Calculated properties

According to SevenNet-l3i5 (machine-learned potential), a neutral Ag vacancy (next to 10 Ag and 2 Zn) in ZnAg3 (space group Cmmm) (32-atom cell, Zn-rich) has a formation energy E_f of 0.57 eV.